First-principles data

A C atom (bonded to 3 F and C; C-F 1.31 to 1.43 Å, C-C 1.54 Å) of intact adsorbed hexafluoroacetylacetone (enol) on pristine monoclinic HfO₂(001) (adsorption density 0.95 nm⁻²) was studied in HSE06 ΔSCF on r²SCAN+rVV10 geometries (remark: its lab check passed, but had no case like this; the surface is metastable, as it has a lower form; at best metastable, as a reacted form is lower; a bond of the surface opens; less sure, as electrons probably drifted into a level that the hole pulls down), where its EB(C 1s) (adsorbate-free surface E_vac = 0, calibrated to one experimental line) equals 298.49 eV. Within r²SCAN ΔSCF on r²SCAN+rVV10 geometries, a surface C atom (bonded to 3 C, and to C of the adsorbate; 0.1 Å above the adsorbate-free surface's top heavy atom; one of 3 alike) beside intact adsorbed acetylacetone (enol) on bare diamond(100), with symmetric dimers (2×1) (adsorption density 0.99 nm⁻²) (remark: at best metastable, as a reacted form is lower) is found to have an EB(C 1s) (adsorbate-free surface E_vac = 0, calibrated to one experimental line) of 290.39 eV, a ΔBE(C 1s) vs. the substrate peak of -0.56 eV, a ΔBE_initial(C 1s) vs. substrate peak of -0.47 eV and a C 1s final-state shift vs. the substrate line of -0.09 eV. A C atom (bonded to 3 C and Ru, and to W of the surface) of intact adsorbed (2,4-dimethylpentadienyl)(ethylcyclopentadienyl)ruthenium on clean W(110) (adsorption density 0.88 nm⁻²) was studied in r²SCAN ΔSCF on r²SCAN+rVV10 geometries (remark: its lab check passed, but had no case like this; partly dissociated, with a bond stretched by over 18%), where its C 1s core-level binding energy relative to EF (calibrated against one experimental peak) equals 284.90 eV. A C atom (bonded to 3 H and C; one of 3 alike) of intact adsorbed Al(OEt)3 on α-cristobalite SiO2(101) with 4.9 single silanols per nm² (coverage 0.61 per nm²) was studied in PBEsol ΔSCF on r²SCAN+rVV10 geometries (remark: its lab check passed, but had no case like this), where its EB(C 1s) (adsorbate-free surface E_vac = 0, calibrated to one experimental line) equals 290.06 eV. A C atom (in C6H16HfN2; bonded to 3 H and C; C-C 1.52 Å) of the adsorbed product of the step O-H* + O-Hf(NEtMe)3* → (O)2Hf(NEtMe)2* + HNEtMe (earlier: Hf(NEtMe)4 binds at O-H and loses NEtMe as HNEtMe) on hydroxylated monoclinic ZrO2(001), with 7.5 bridging OH per nm² (coverage 0.93 per nm²) was studied in PBEsol ΔSCF on r²SCAN+rVV10 geometries (remark: its lab check passed, but had no case like this; the product may have lower forms), where its EB(C 1s) (adsorbate-free surface E_vac = 0, calibrated to one experimental line) equals 290.06 eV. A C atom (in C8H13Pt; bonded to 3 H and Pt; C-Pt 2.01 Å) of reacted Pt(MeCp)Me3 (split into C8H13Pt (on Ge and Si) and CH3 (on Si)) on clean Si₀.₅Ge₀.₅(100)-p(2×2) with buckled dimers (adsorption density 0.82 nm⁻²) was studied in r²SCAN ΔSCF on r²SCAN+rVV10 geometries (remark: its lab check passed, but had no case like this; one random arrangement of the alloy; other products may be lower; less sure, as electrons probably drifted into a level that the hole pulls down), where its EB(C 1s) (adsorbate-free surface E_vac = 0, calibrated to one experimental line) equals 289.46 eV. Within PBEsol ΔSCF on r²SCAN+rVV10 geometries, a C atom (in C12H33HfN4; bonded to 2 H, N and C; C-N 1.46 Å, C-C 1.52 Å; one of 2 alike) of reacted Hf(NEtMe)4 (turned into C12H33HfN4 (with H from the slab, on O)) on hydroxylated cubic bixbyite In₂O₃(111) (3.4 bridging OH/nm²) (adsorption density 0.56 nm⁻²) (remark: its lab check passed, but had no case like this; other products may be lower) is found to have an EB(C 1s) (adsorbate-free surface E_vac = 0, calibrated to one experimental line) of 289.95 eV. A C atom (in CHO2; bonded to H and 2 O) of the adsorbed product of the step OH* + HCOOH → O2CH* + H2O on hydroxylated anatase TiO₂(001) surface (4.7 terminal OH/nm²) (adsorption density 0.78 nm⁻²) was studied in r²SCAN ΔSCF on r²SCAN+rVV10 geometries (remark: the real surface's full reconstruction is left out; the product may have lower forms; less sure, as electrons probably drifted into a level that the hole pulls down), where its EB(C 1s) (adsorbate-free surface E_vac = 0, calibrated to one experimental line) equals 294.70 eV.